First-principles data

compound	space group	method	remark	result
Cr<sub>3</sub>Al	P4/mmm	r²SCAN	-	total magnetic moment per atom 0.74 Bohr magnetons per atom
Sc<sub>2</sub>AlSi<sub>2</sub>	P4/mbm	r²SCAN	-	E<sub>form</sub> -0.74 eV per atom
CaSn(BO<sub>3</sub>)<sub>2</sub>	R-3	the study of doping limits (r2SCAN, against HSE06's band edges)	-	n-type doping limit below the CBM 0.85 eV; Fermi-level limit for hole doping, measured upward from the top of the valence band 1.27 eV
ordered Ba<sub>0.2</sub>Sr<sub>0.8</sub>O	I4/m	r²SCAN	-	E<sub>form</sub> -2.91 eV per atom
CuHgInTe3	I-42d	HSE06	-	calculated band gap 0.64 eV
Hg1 Li2 Sn1 Te4	I-42m	r2SCAN+rVV10	-	density 5.41 g/cm^3; formation energy with respect to competing phases 6 meV per atom; cohesive energy per atom 2.71 eV per atom
V<sub>2</sub>Sb	P4/nmm	r²SCAN	the magnetic order is undecided	maximum on-site magnetic moment 1.32 μB; saturation magnetization 0.15 T; Fermi-level spin polarization magnitude 2 %
(100) NdAuGa<sub>3</sub> surface	I4mm	r²SCAN	-	E<sub>vac</sub> − E<sub>F</sub> 4.14 eV